Calculated properties

Be2SrK2F8 (#166), Mg_Be, 1-in-8 replacement | r2SCAN-L (remark: doubtful: it includes the strain energy of another functional's geometry) | ΔE_sub 0.42 eV
AlGaInN3 (#186), Pb_In, 1-in-8 replacement | GGA-PBEsol | ΔE_sub 2.33 eV